Computed values

Task: estimate the PBEsol result for HfO2 (hafnium oxide) (Pca2_1) (polar orthorhombic cell, lattice parameters b < c < a, [001] uniaxial tension, remaining stresses fully relaxed).
Answer: true stress in tension at 1% strain 3.38 GPa, true stress in tension at 2.5% strain 8.48 GPa, true stress in tension at 5% strain 16.7 GPa, true stress in tension at 7.5% strain 23.6 GPa, true stress in tension at 8.8% strain 25.5 GPa and true stress in tension at 9.2% strain 25.8 GPa

Task: estimate the RPBE result for Pt (platinum) (Fm-3m) (tensile axis ∥ [111], all other σij = 0) (remark: sensitive to the electronic smearing; past the first instability in r2SCAN).
Answer: true stress in tension at 20% strain 19.7 GPa, true stress in tension at 22.5% strain 19.9 GPa, true stress in tension at 25% strain 19.8 GPa and true stress in tension at 27.5% strain 19.4 GPa

Task: estimate the RPBE result for a periodically ordered alloy containing 1 Sn_In per 8 In lattice sites in InP (indium phosphide) (F-43m) (charge-neutral In7SnP8 cell with F-43m symmetry, under [111] uniaxial tensile stress, remaining stresses zero).
Answer: true stress in tension at 15% strain 8.39 GPa, true stress in tension at 16% strain 8.41 GPa, true stress in tension at 17.5% strain 8.32 GPa and true stress in tension at 20% strain 7.27 GPa

Q: What does r2SCAN give for Al3Sc (Pm-3m) (L12 structure, under a constant hydrostatic pressure of 4 GPa, in tension along [111], other stresses relaxed, stress and strain counted from the hydrostatic state) (remark: past the first instability in r2SCAN)?
A: The true stress in tension at 32.5% strain is 19.8 GPa.